Calculated properties

With r2SCAN+rVV10, we obtain for ZnBeGe2As4 [I-42m] (temperature: 750) a 4-phonon to total scattering rate ratio for heat-carrying modes (phonon BTE, r2SCAN, 750 K) of 18.3 % and a Λ_50 at 750 K (phonon BTE, r2SCAN) of 89.2 nm.